| Compound | Space group | Method | Remark | Mean electron effective mass [electron masses] |
|---|---|---|---|---|
| triclinic AlAgSiTeSe₃ | P1, No. 1 | DFT (PBEsol) | doubtful | 0.20 |
| monoclinic AlBa₂SiP | P2₁/m, No. 11 | r²SCAN+D3(BJ) | - | 0.41 |
| rhombohedral Ga₄HgP₄Se | R3m, No. 160 | DFT (PBEsol) | - | 0.08 |
| TiSnPtS4Se2 | Cm | DFT-LDA | doubtful | 1.21 |
| Bi2S2Se | R-3m | N12-SX | - | 0.21 |
| NaGaPH | Cmc21 | r2SCAN meta-GGA | doubtful | 0.32 |
| rhombohedral Ca₃Ba₃AsP₅ | R3, No. 146 | optB88-vdW | doubtful: the gap is so narrow that the bands may be inverted | 0.27 |
| Ag2Al2S2TeSe | P1 | DFT (PBEsol) | - | 0.16 |